aqueous reaction Si(OH)$_3$-NH$_2$ + OH⁻ (Si–N scission, SiN_x cluster model), 4 further explicit waters, etchant at 1 mol/L, associative path / ωB97M-V/C-PCM//B3LYP-D4 (remark: this method missed its lab check; the change with temperature is unreliable; ωB97M-V's Si-N barriers are far below those from measured etch rates) / log10 of the per-bond transition state theory rate in s⁻¹ at 80 °C in 1 M etchant: 5.1